First-principles data

When a Si dangling bond (backed by two O and one Ge) near the interface of SiO2 on Ge(001) (1.1 Å into the amorphous SiO2 from interface 2, total charge 0, reaction: Si• + HF → Si-F + H) is calculated with LC-ωPBE (remark: one path at one site in one model; the released atom ends up bonded, not free; not checked against measurements), the initial-state energy relative to the isolated neutral dangling bond and gas-phase HF is -0.13 eV, the apparent reaction barrier measured from the isolated neutral dangling bond and gaseous HF is 0.28 eV and the ΔE of reaction, isolated reactants to isolated products is -0.69 eV.
We ran r2SCAN+rVV10 on an interfacial Si dangling bond with two Si and one Ge neighbours at HfO<sub>2</sub>/SiO<sub>2</sub> on Si<sub>0.75</sub>Ge<sub>0.25</sub>(001) coherently strained to Si (0.4 Å into the Si0.75Ge0.25 from interface 1, the upper (001) face of Si0.75Ge0.25 against SiO2, total charge 0, reaction: among the atoms of Si• + HF, a step that breaks Ge-Si, Hf-F and O-H and forms Si-F and Si-H) (remark: one path at one site in one model; not checked against measurements) and found that its initial-state energy relative to the isolated neutral dangling bond and gas-phase HF is -2.06 eV, its energy change from the isolated neutral dangling bond and gaseous HF to the final state is -1.25 eV and its ΔE of reaction, isolated reactants to isolated products is 0.15 eV.